Compound; Space group; Method; Lattice parameter a [Å]; Crystal density [g/cm^3]; ⟨dNN⟩ [Å]
Ba3Sr; Fm-3m; DFT-r2SCAN; 10.01; 3.309; 4.334